Simulation summary

an intermediate of the gas-phase ligand exchange Ir(Me-amd)(CO)2 + AlCl3 → IrCl(CO)2 + Al(Me-amd)Cl2, singlet, with both the old and the new bonds; Me-amd: N,N'-dimethylacetamidinate; ωB97X-D3(BJ); Ir-N distance (bond that the reaction breaks) 2.08 Å; Ir-N Mayer bond order (bond that the reaction breaks) 0.49; Al-Cl distance (bond that the reaction breaks) 2.25 Å; Al-Cl Mayer bond order (bond that the reaction breaks) 0.78; Ir-Cl distance (bond that the reaction forms) 2.39 Å; Ir-Cl Mayer bond order (bond that the reaction forms) 0.44
reaction N2H4* → 2 NH2* on Ru(0001) precovered with 1.3 cod per nm², 1.59 nm² cell, cod: 1,5-cyclooctadiene; optB88-vdW//rev-vdW-DF2 (remark: the same calculation in rev-vdW-DF2 missed its lab check on clean surfaces' barriers; any barrier to entering the layer is left out); energy of the transition state relative to the gas-phase reactant -1.00 eV
amorphous oxide with a metal composition of In:Ga:Zn = 2:3:1, Zn atom (bonded to 5 O; 3.78 Å from the defect) at an O vacancy (charge 0; the missing O was bonded to 1 In and 2 Ga; nearest metals Ga at 1.6 Å, In at 1.7 Å, Ga at 2.2 Å, Zn at 2.9 Å and In at 3.1 Å); r²SCAN (remark: such values missed their lab check; a learned potential made the glass); quadrupole coupling C_Q of ⁶⁷Zn 32.1 MHz; field-gradient asymmetry η 0.17
niobium-doped β-Ga2O3 (C2/m) at a doping level of 6.3×10²⁰ cm⁻³ (1.67% of the gallium sites), periodic supercell, dopant charge state q = 0, site next to 6 O, undoped r2SCAN cell parameters, site point group m, SOC not included; r²SCAN (remark: not checked against measurements; dopant states pin the Fermi level, so the carrier count is an estimate); mean energy of the minority-spin Nb d level in the conduction band (above the valence band edge) 4.56 eV; bottom of the minority-spin Nb d level in the conduction band (above the valence band edge) 4.29 eV; top of the minority-spin Nb d level in the conduction band (above the valence band edge) 4.93 eV; filling of the minority-spin Nb d level in the conduction band 0.0 %; share on Nb of the minority-spin Nb d level in the conduction band 64 %
SiFCH3 adsorbed on Si-terminated HfSi(210) (axes b < c < a); optB88-vdW//rev-vdW-DF2 (remark: the same calculation in rev-vdW-DF2 missed its lab check); formation energy (against CH4(g), SiH4(g), HF(g) and H2(g)) -1.66 eV
hydrolysis of the Si–Si bond in the SiGe cluster model SiF3-Si(GeH3)3 in aqueous solution, 3 additional explicit water molecules, pure water, associative pathway, not the lowest one found; r2SCAN-D4/SMD//B3LYP-D4 (remark: this method missed its lab check); Gibbs energy barrier at 25 °C (largest rise from the reactants or any minimum reached first) 71.1 kJ/mol
β-gallium oxide, C_O–v_O pair, charge -1, spin 1/2, on the O site with 3 Ga at a mean 1.91 Å and the O site with 4 Ga at a mean 2.01 Å, about Cs symmetry, nucleus: O with 3 Ga at 1.89 to 1.93 Å, 7.4 Å from the atom with the most spin; r2SCAN on HSE06 geometries (remark: this charge is never the stable one; in a test radical the isotropic part was over 25% off the all-electron value); isotropic ¹⁷O hyperfine coupling a -4.29 MHz; axial ¹⁷O hyperfine coupling b (A∥ = a + 2b) -0.78 MHz
first transition state in water of acid Si-O bond hydrolysis in Si(OH)3-OSi(OSiH3)3, cluster model of SiO2, with H3O⁺, 3 further explicit waters, etchant at 1 mol/L, associative path; at this point: Si-O forms and H transfer; B3LYP-D4/C-PCM; Si-O distance (bond to the leaving group) 1.815 Å; magnitude of the imaginary frequency 287 cm-1; Si-O distance (forming bond) 1.977 Å; angle between the forming bond and the bond to the leaving group 179 degrees
amorphous InGaZnO4 surface carrying 6.9 × 10¹⁴ OH/cm², band of the Zn-C stretch of CH2 bonded to C and Zn (mixed with the Ga-O stretch of O bonded to Ga, In and Zn; one mode per cell) at the reacting site before the step O-H* + O-ZnEt* → (O)2Zn* + C2H6 (earlier: ZnEt2 binds at O-H and loses Et as C2H6), computational cell 1.2 nm² in area; PBEsol (remark: not checked against measurements; one small patch, and a learned potential made the glass; rough, from few k-points); infrared intensity (per cell, summed over both in-plane directions) 49 km/mol
amorphous phase of Cr3Si, melt-quench structure, spins initialised parallel; LDA on PBEsol geometries (remark: from only one cell; a learned potential made the glass); mean size of an atom's magnetic moment 0.00 μB; largest size of an atom's magnetic moment 0.03 μB
Mo3Al in Pm-3n, Li on Al's site, rich limits set by the pure elements or spontaneous vacancies, ignoring other compounds; RPBE on r2SCAN geometries (remark: not checked against measurements); solution energy (Mo-rich, Li from bulk Li) 1.04 eV; solution energy (Al-rich, Li from bulk Li) 1.96 eV
reaction NiCp(NO)* → Ni(cyclo[CCHCHCHCH])(NO)* + H* on Al/Ni-terminated NiAl(110) precovered with 4.3 C2H5 per nm², slab area 0.94 × 10⁻¹⁴ cm² per cell; rev-vdW-DF2 (remark: the barrier may be too high, as the path starts above the reactants' lowest state; the layer rearranges into a higher form than its reference, and a lower one may exist); C-H distance in the transition state (breaking bond) 1.69 Å; magnitude of the transition state's imaginary frequency (rigid slab) 879 cm-1; net Bader charge on the adsorbate in the transition state -2.05 e; zero-point correction to the forward barrier -0.21 eV
cubic scandium oxide, point defect N_i; r²SCAN (remark: the spin is unsure; a lower state may be missing); unpaired electrons (charge +3) 0.0; unpaired electrons (charge +2) 1; unpaired electrons (charge 0) 1; unpaired electrons (charge -1) 0.0; local moment on the N atom (charge +2, in its PAW sphere) 0.46 μB; local moment on the N atom (charge 0, in its PAW sphere) 0.39 μB
bare tetragonal SrTiO3(001), SrO-ended, ordered monolayer of the thiol C8H18S (R-SH → RS* + H*, R = octyl, H* on a surface anion), surface density 4.95 molecules per nm², 3 in each cell; r2SCAN+rVV10 on rev-vdW-DF2 geometries (remark: this kind of calculation missed its lab check; such changes were mostly too negative; protons moved, so the layer isn't quite the equation's product); change in work function on coating (the step in the vacuum level, with no band bending) 2.05 eV
wurtzite aluminum nitride in P6_3mc, No. 186, Li_Al–Y_Al pair, most stable geometry for each charge state; r²SCAN (remark: not checked against measurements); transition level above valence band (-1/-2) 1.49 eV; pressure coefficient of the transition level's height above the valence band (-1/-2) 10 meV/GPa; pressure coefficient of the transition level's depth below the conduction band (-1/-2) 32 meV/GPa
zinc-blende gallium arsenide in F-43m, No. 216, point defect Mn_Ga, charge 0, spin 2, about C3v symmetry, nucleus: As with 4 Ga at 2.44 to 2.45 Å, 6.21 Å from the atom with the most spin, mean of 6 alike; HSE06 (remark: the isotropic part lacks core polarization; in a test radical the isotropic part was over 25% off the all-electron value); isotropic ⁷⁵As hyperfine coupling a 4.77 MHz; axial ⁷⁵As hyperfine coupling b (A∥ = a + 2b) 0.46 MHz
Si0.5Ge0.5(100), with OH on each dimer's Si and H on its Ge, on alternate sides of the row, reaction O-H* + ZnEt2 → O-ZnEt* + C2H6 (first ligand exchange), 1.22 nm² cell; transition-state theory on HSE06-D3(BJ)//r2SCAN+rVV10 (remark: r2SCAN+rVV10 missed its lab check on barriers; one random arrangement of the alloy); log10 of the rate of crossing the barrier in s⁻¹ (from the gas at 1 Torr, per free site, 100 °C) 0.3; log10 of the rate of crossing the barrier in s⁻¹ (from the gas at 1 Torr, per free site, 200 °C) 0.2; log10 of the rate of crossing the barrier in s⁻¹ (from the gas at 1 Torr, per free site, 300 °C) 0.2; log10 of the rate of crossing the barrier in s⁻¹ (from the gas at 1 Torr, per free site, 400 °C) 0.1; log10 of the rate constant of crossing the barrier in s⁻¹ (from the adsorbed state, 100 °C) 2.7; log10 of the rate constant of crossing the barrier in s⁻¹ (from the adsorbed state, 200 °C) 4.8
theta-alumina, N_O–N_O pair, charge -1, spin 1/2, on the O site with 3 Al at a mean 1.79 Å and the O site with 3 Al at a mean 1.79 Å, about C2h symmetry, nucleus: Al with 1 N at 1.85 Å and 5 O at 1.90 to 2.05 Å, 1.85 Å from the atom with the most spin, mean of 2 alike; PBEsol on HSE06 geometries (remark: this charge is never the stable one); quadrupole coupling eQVzz/h of ²⁷Al -11.0 MHz; net spin on the atom (in its Voronoi cell) 0.003 electrons
α-cristobalite SiO2(101) with 4.9 single silanols per nm², reaction O-GaCl2* + H2O → O-GaCl(OH)* + HCl (co-reactant's ligand exchange; following O-H* + GaCl3 → O-GaCl2* + HCl; the grafted Ga is bonded to one O and one OH of the surface), 1.63 nm² cell; r2SCAN+rVV10 (remark: so low a frequency is only rough); lower bound on the transition state's imaginary frequency 106 cm-1
excess Zn atom in non-crystalline WO3, q = +2 e, Fermi level in mid-gap, arithmetic mean over the global-minimum sites of the cells; DD-PBE0 on r2SCAN geometries (remark: not checked against measurements; a learned potential made the glass; the glass settled further in some cells); solution energy (against a free Zn atom) -6.31 eV
Ru-doped Ir(111)/bilayer graphene coincidence interface, area per solute 0.83 nm², commensurate at 13:16 surface cells, twist angle of 13.9°, in-plane strains of -0.5% and -0.5% in the graphene; RPBE+D4 (remark: not checked against measurements; an idealized interface, with no sites tried inside the graphene); segregation energy from a substitutional site in bulk Ir (negative if bound) (most stable site) -0.10 eV
HfZrO4 in Pc, Ta on Hf's site next to a vacancy of Zr, an ordered alloy, in its lowest form at each charge; DD-r2SCAN (remark: the supercell may bias an open shell's anisotropy; not checked against measurements); slope of the formation energy with tensile biaxial strain in the (001) plane (charge -4, Fermi level at the valence band top) -96 meV/%; slope of the formation energy with tensile strain under uniaxial stress along [100] (charge -4, Fermi level at the valence band top) 62 meV/%
hexagonal lanthanum oxide in P-3m1, No. 164, point defect Ge_La, charge -2, spin 1/2, about C1 symmetry, nucleus: Ge with 2 O at 1.94 to 1.98 Å and 1 La at 3.25 Å, part of the defect and with the most spin; PBEsol on HSE06 geometries (remark: this charge is never the stable one); net spin on the atom (in its Voronoi cell) 0.431 electrons
diamond(100)-(2×1), with one H on each dimer atom, after replacing 1.0 H per nm² by F, periodic surface cell, 1.01 nm² in area; r2SCAN+rVV10 (remark: this method missed its lab check on level shifts); highest occupied level of the slab's upper half (relative to vacuum) -4.68 eV; lowest unoccupied level of the slab's upper half (relative to vacuum) -0.46 eV
ordered AlSb0.75As0.25 in P-43m, No. 215, point defect Ge_Al, chemically ordered alloy; HSE06 (remark: a lower state may be missing; a charge may not be stable; this method missed its lab check on levels); emission width at 300 K (hole capture at charge 0) 0.22 eV
dissociation of adsorbed CCHCHCHC to adsorbed CHCHCHC and C on the Ir(111) surface with atomic nitrogen preadsorbed at a coverage of 3.9 nm⁻², slab area 1.03 × 10⁻¹⁴ cm² per cell; r2SCAN+rVV10//rev-vdW-DF2 (remark: the same calculation in rev-vdW-DF2 missed its lab check on clean surfaces' barriers; the barrier may be too high, as the path starts above the reactants' lowest state; the saddle has no imaginary mode on a rigid slab; the layer rearranges into a higher form than its reference, and a lower one may exist); activation barrier from the adsorbed reactant 1.89 eV; reverse activation barrier from the separately adsorbed products 0.81 eV; energy of the transition state less that on the clean surface, both relative to the gas 1.21 eV
reaction Ti(CH3)(Cp)* → Ti(Cp)* + CH3* on Si/Ti-terminated C54-TiSi2(131) (axes a < b < c); RPBE//rev-vdW-DF2; activation barrier from the adsorbed reactant 1.05 eV
breakdown of CHCCHCHCHC already adsorbed on platinum (111) into CCHCHCHC* and CH*; RPBE//rev-vdW-DF2; activation barrier from the adsorbed reactant 1.20 eV
amorphous oxide with a metal composition of In:Ga:Zn = 2:1:3, O atom (bonded to 1 Ga and 3 Zn at 1.90 to 2.11 Å), quenched sample no. 3, free of defects; LAK on r2SCAN geometries (remark: such values missed their lab check; a learned potential made the glass); quadrupole coupling C_Q of ¹⁷O -1.65 MHz
HfO2 in Pca21, Ti on Hf's site, charge +1, spin 1/2, about C1 symmetry, nucleus: Ti with 7 O at 1.89 to 2.26 Å, part of the defect, 2.14 Å from the atom with the most spin; HSE06 (remark: not checked against measurements; a lower, rearranged state exists; the electron may be partly the host's own); quadrupole coupling eQVzz/h of ⁴⁷Ti 30.5 MHz; field-gradient asymmetry η 0.79
neutral aqueous hydrolysis of SiF3–Ge(GeH3)3 (a cluster mimicking SiGe) at the Si–Ge bond, microsolvated by 3 additional waters, in pure water, associative channel; LC-ωPBE-D3(BJ)/SMD//B3LYP-D4 (remark: this method missed its lab check; ωB97M-V's barriers for Ge and SiGe are far above those from measured etch rates); Gibbs energy barrier at 25 °C (largest rise from the reactants or any minimum reached first) 97.3 kJ/mol; log10 of the Eyring rate per bond in s⁻¹ (25 °C, in pure water) -4.2
zircon (ZrSiO4), P_Si–P_Si pair, charge +1, spin 1/2, about Cs symmetry, nucleus: O with 1 Si at 1.61 Å and 2 Zr at 2.19 to 2.21 Å, 2.21 Å from the atom with the most spin, mean of 2 alike; r2SCAN on HSE06 geometries (remark: this charge is never the stable one; the sign means little, as η is near 1); quadrupole coupling eQVzz/h of ¹⁷O 2.62 MHz